Simulation summary

formula  space group  system  theory  mean lateral strain ε_lat [%]
Bi4SSeTe4  R3m  -2% uniaxial strain along [11-20]  r²SCAN+rVV10  0.674
tetragonal BaCu2O2  I4_1/amd  +2% uniaxial deformation along [001]  HSE06 hybrid DFT  -0.952
tetragonal Na5CuN2  I4/mmm  +0.5% uniaxial deformation along [001]  r2SCAN meta-GGA  -0.064
trigonal tellurium  P3_121  +2.4% uniaxial deformation along [0001]  HSE06 hybrid DFT  -1.812
ScNb3C2P2  P3m1  +0.5% uniaxial strain along [1-100]  r2SCAN meta-GGA  -0.123
tetragonal bismuth orthogermanate  I4/mmm  +4.5% uniaxial deformation along [110]  r²SCAN+D3(BJ)  -1.456
rhombohedral SnGe3Se2Te2  R3m  -2.25% uniaxial deformation along [1-100]  r²SCAN+rVV10  0.873
tetragonal Ru4Pd4Ni  I4/mmm  +3% uniaxial deformation along [001]  r2SCAN meta-GGA  -1.003
hexagonal HfTiP  P-62m  -1% uniaxial deformation along [11-20]  r2SCAN meta-GGA  0.268
Sc2VAsO8  I-4  +2% uniaxial strain along [001]  HSE06 hybrid DFT  -0.425
trigonal InGa4AlN6  P3  -0.5% uniaxial deformation along [0001]  r2SCAN meta-GGA  0.106
hexagonal Y2SnC  P6_3/mmc  -3.6% uniaxial deformation along [11-20]  r2SCAN meta-GGA  0.772
tetragonal NaLiBeGeSe4  I-4  -0.5% uniaxial deformation along [001]  HSE06 hybrid DFT  0.170
GeSi5  P3m1  +2.4% uniaxial strain along [11-20]  r2SCAN meta-GGA  -0.419
tetragonal La5SbBi4  I4/m  +1% uniaxial deformation along [001]  r2SCAN meta-GGA  -0.110
rhombohedral ordered Mg0.25Hg0.75S  R3m  +2% uniaxial deformation along [1-100]  HSE06 hybrid DFT  -0.706
tetragonal V2Pd3  I4/mmm  -3% uniaxial deformation along [110]  r2SCAN meta-GGA  1.304
trigonal NbPt4S6Se4  P3m1  +0.8% uniaxial deformation along [11-20]  r²SCAN+rVV10  -0.352
gamma-InSe  R3m  -2% uniaxial strain along [1-100]  HSE06+D3  0.514
Fe2Rh8Zn2SnPb3  I4/mmm  -1.6% uniaxial strain along [001]  GGA-PBEsol  0.703
rhombohedral KNaSr2Cl6  R3  +2.25% uniaxial deformation along [11-20]  HSE06 hybrid DFT  -0.820
nevskite (bismuth monoselenide)  P-3m1  +0.75% uniaxial deformation along [1-100]  r²SCAN+D3(BJ)  -0.295
rhombohedral Y2ScAlO6  R-3  +1.6% uniaxial deformation along [0001]  GGA-PBEsol  -0.193
hexagonal Cr4NiGaC2  P-6m2  +1.5% uniaxial deformation along [11-20]  r2SCAN meta-GGA  -0.383